Simulation summary

Task: estimate the DD-PBE0 on HSE06 geometries result for Sn incorporated on the Hf sublattice neighboring a Li interstitial defect (Sn(Hf)–Liᵢ) in monoclinic HfO₂ (q = 0, S = 1/2, approximately C1 symmetry) (remark: this charge is never the stable one).
Answer: net spin on all the Hf atoms 0.07 electrons, net spin on all the Li atoms 0.02 electrons, net spin on all the O atoms 0.52 electrons and net spin on all the Sn atoms 0.39 electrons